Calculated properties

Compound	Space group	Case	Method	Remark	Result
W2Nb4Si3Ge	#38	-	revTPSS	-	calculated band gap 0.00 eV
gamma-TeO2	#19	P incorporated on the O sublattice (P_O) (next to 1 Te), 12.5% P	PBEsol	doubtful: it relaxed to a cell whose proportions differ from the given one's by over 8%	net spin moment of the cell 1 μB; largest spin moment on one atom 0.481 μB
Ga2ZnPd4Sc	#71	-	MACE-MPA-0 (machine-learned potential)	doubtful: it relaxed to a cell whose proportions differ from the given one's by over 8%	formation energy -0.70 eV per atom
HfS2	-	P substituting for S in a sheet, 1 in 24	r2SCAN	doubtful	work function 6.65 eV